formula  system  functional  remark  result
amorphous mixed oxide of indium, gallium and zinc in the atomic proportions 10:1:1  In atom (bonded to 5 O; 3.92 Å from the defect) at an O vacancy (charge +2; the missing O was bonded to 4 In; nearest metals In at 2.1 Å, In at 2.4 Å, In at 2.4 Å, In at 2.7 Å and In at 3.6 Å)  r2SCAN  not checked against measurements; a learned potential made the glass; without the cell's charged background, about 0.2 eV higher per unit of positive charge; with the core hole its sign may differ  initial-state In 1s binding-energy shift (relative to its element's mean in the defect-free film) -0.19 eV; initial-state In 1s binding-energy shift (relative to the same atom without the defect) 0.14 eV
clean (0001) surface of ruthenium  band of the rock of CH3 bonded to three Ru (the lower in wavenumber of 2 such; one mode per cell) at the reacting site before the step Me* + H* → CH4 (earlier: CH4 dissociates at a bond to H), cell area 1.0 nm²  PBEsol  not checked against measurements  infrared intensity (per cell, field normal to the surface) 0.4 km/mol
bare Cu(100)  ordered monolayer of the thiol C7H8S (R-SH → RS* + ½ H2, R = benzyl), 3.94 molecules per nm², 2 per cell  BEEF-vdW on rev-vdW-DF2 geometries  not checked against measurements  work function of the uncoated surface 4.74 eV
Si vacancy with added 3 H near the interface of HfO2/SiO2 on Si(001)  3.0 Å deep in Si, interface 1, top SiO2/Si(001) interface  HSE06  one site in one model; a nearby site is lower; a lower state of another sort isn't counted; not checked against measurements  binding energy (positive if bound) relative to 3 separate atoms of interstitial H 6.5 Å into the Si (Fermi level at the VBM of Si) 5.10 eV; binding energy (positive if bound) relative to 3 separate atoms of interstitial H 6.5 Å into the Si (Fermi level at mid-gap of Si) 6.67 eV
OH-terminated amorphous SiO2 (4.1 OH nm⁻²)  C atom (in C2H5OSi; bonded to 2 H, O and C) of the adsorbed product of the step O-H* + (O)2Si(OEt)2* → (O)3Si(OEt)* + EtOH (earlier: Si(OEt)4 binds at O-H and loses OEt as EtOH, then the grafted group loses OEt as EtOH to another O-H), surface concentration Γ = 0.69 nm⁻²  HSE06 ΔSCF on r2SCAN+rVV10 geometries  not checked against measurements; one small patch, and a learned potential made the glass; the surface is metastable, as it has a lower form; the product may have lower forms  core-level C 1s binding-energy shift (relative to C bonded to 2 H, O and C in gaseous Si(OEt)4) 0.02 eV
rock salt AlN with Mg on 8.33% of the cation sites and V on 4.17% of the cation sites  stress-free, one quasi-random Al42Mg4V2N48 cell  r2SCAN+rVV10  this method missed its lab check  energy relative to the wurtzite phase 260.8 meV per formula unit
a-InGaZnO4 (6.9 OH/nm²)  band of the O-H stretch of OH bonded to Ga and In (mixed with the O-H stretch of OH bonded to two Zn; one mode per cell) at the reacting site after the step O-H* + O-SiH3* → (O)2SiH2* + H2 (earlier: SiH3(NiPr2) binds at O-H and loses NiPr2 as HNiPr2), cell area 1.2 nm²  PBEsol  not checked against measurements; one small patch, and a learned potential made the glass; the product may have lower forms  infrared intensity (per cell, field normal to the surface) 13 km/mol
amorphous Al2O3 bearing F, in a rearranged configuration  one impact of a neutral 15 eV Ar atom, normal incidence, aim point 0.1 Å from the highest-lying Al, line–atom distances 0.84 Å (F, 1.3 Å above top) and 0.10 Å (Al, at top), 0 K slab, depth = distance below the highest host atom, negative when above  r2SCAN molecular dynamics  one trajectory, not a mean; a learned potential made the glass  distance from the projectile to its nearest atom (at 1.3 fs) 3.25 Å; distance from the projectile to its nearest atom (at 8.9 fs) 2.63 Å; distance from the projectile to its nearest atom (at 16.7 fs) 2.06 Å; distance from the projectile to its nearest atom (at 23.5 fs) 1.78 Å; distance from the projectile to its nearest atom (at 25.5 fs) 1.79 Å; distance from the projectile to its nearest atom (at 37.2 fs) 2.14 Å